Calculated properties

| Formula | System | Method | Remark | ⁶⁷Zn NMR quadrupolar coupling parameter C_Q [MHz] | Quadrupolar asymmetry parameter η_Q |
|---|---|---|---|---|---|
| low-density non-crystalline InGaZnO4 (mass density 4.75 g/cm³) | Zn atom (bonded to 4 O at 1.91 to 2.08 Å), pristine, quenched model 6 | r2SCAN | such values missed their lab check; a learned potential made the glass | -18.8 | 0.51 |